Simulation summary

cubic Ba2CrSbO6 [Fm-3m], (111) plane strained biaxially by -0.75%
functional: PBE0
largest atomic spin magnetic moment: 2.609 μ_B
elastic strain energy: 1.696 meV per atom
mean in-plane stress (negative in compression): -2.820 GPa

CuAgSe4O10 [P-1]
functional: PBEsol+SOC
largest atomic spin magnetic moment: 0.001 μ_B